DFT results

Q: What does r2SCAN+rVV10 give for the (111) surface of YBiTe (space group P4/nmm)?
A: The surface energy γ is 0.6 J/m².

Q: What does r²SCAN give for the (0001) surface of NaLiYScSeS3 (space group R3m) (remark: may be polar)?
A: The surface energy γ is 1.3 J/m².

Q: What does r²SCAN give for the (10-12) surface of Co4Rh2O9 (space group P-3c1) (no spin)?
A: The surface energy γ is 2.4 J/m².

Q: What does r²SCAN give for the (116) tetragonal PdAgAu surface (space group I4_1/amd)?
A: The surface energy γ is 1.1 J/m².

Task: estimate the r²SCAN result for the (103) tetragonal Na2ZnSn4Ge surface (space group I-42d) (remark: perhaps lowered by a distortion).
Answer: surface energy γ 0.5 J/m²

Task: estimate the r2SCAN+D4 result for the (0001) surface of YB (space group R-3m).
Answer: surface energy γ 1.0 J/m²

Q: What does r²SCAN give for the (105) tetragonal Pr2Fe2O3Te2 surface (space group I4/mmm)?
A: The surface energy γ is 0.6 J/m².

Q: What does r²SCAN give for the (310) surface of Sn3As3P (space group I213) (remark: perhaps lowered by a distortion)?
A: The surface energy γ is 0.6 J/m².

Q: What does r²SCAN give for the (110) surface of K2Sn2Se3 (space group I213)?
A: The surface energy γ is 0.2 J/m².

Task: estimate the r²SCAN result for the (010) surface of Cs2ZrTe3 (space group P21/c).
Answer: surface energy γ 0.2 J/m²

Task: estimate the r2SCAN+U result for the (201) tetragonal MoO surface (space group P4_2/mmc).
Answer: surface energy γ 1.3 J/m²

Task: estimate the r²SCAN result for the (112) orthorhombic FeCoB2 surface (space group Pmc2_1).
Answer: surface energy γ 2.4 J/m²

Q: What does r2SCAN+rVV10 give for the (101) monoclinic Ta4As3 surface (space group C2/m)?
A: The surface energy γ is 0.9 J/m².

Q: What does r²SCAN give for the (20-1) monoclinic MnFeSi2 surface (space group P2_1)?
A: The surface energy γ is 1.9 J/m².

Task: estimate the r²SCAN result for the (112) tetragonal ordered Ga0.5Al0.5Bi surface (space group P-4m2).
Answer: surface energy γ 0.4 J/m²

Task: estimate the r²SCAN result for the (110) cubic Ir4Zn3Al surface (space group Im-3m).
Answer: surface energy γ 2.1 J/m²